Calculated properties

formula & symmetry & system & method & result \\
\hline
tetragonal Re$_2$Ta(110) slab & I4/mmm, tetragonal & 11.1 Å film & DFT (PBE) & electronic density of states near the Fermi level (within about 0.2 eV) 0.890 states/eV per atom \\
orthorhombic MoIrO$_5$(010) slab & Amm2, orthorhombic & 7.9 Å film & DFT (PBE) & specific surface energy 0.54 J/m² \\